First-principles data

rev-vdW-DF2 run on tetragonal Pb2ZrTiO6 (lead zirconate titanate 50/50) in I4mm, (100)-plane biaxial strain: +2% finished: calculated min. direct gap = 2.474 eV
PBEsol run on Al2Cu in P-3m1, +4.5% biaxial strain in the (11-20) plane finished: length of lattice vector a = 2.914 Å, unit-cell parameter c = 6.440 Å, ρ_calc = 4.304 g/cc, mean nearest-neighbour distance = 2.597 Å, minimum distance from Cu to its nearest neighbors = 2.597 Å, longest Cu–X distance (X = first-shell neighbor) = 2.914 Å; vs experimental value: unstrained Al2Cu (I4/mcm): density = 4.35 g/cm³